An O atom (bonded to 2 Ga and 1 Zn; 2.37 Å from the defect) at interstitial H (charge +1; as a hydroxyl; nearest metals In at 2.8 Å, In at 2.8 Å, Ga at 2.8 Å, In at 2.9 Å and Ga at 2.9 Å) in amorphous InGaZnO₄ with a low mass density of 4.75 g cm⁻³ was studied in DFT-r2SCAN (remark: not checked against measurements; a learned potential made the glass; without the cell's charged background, about 0.2 eV higher per unit of positive charge; with the core hole its sign may differ), where its initial-state chemical shift of the O 1s binding energy from its mean in the defect-free film equals 0.45 eV and its initial-state ΔBE(O 1s) vs. the same atom without the defect equals 0.22 eV.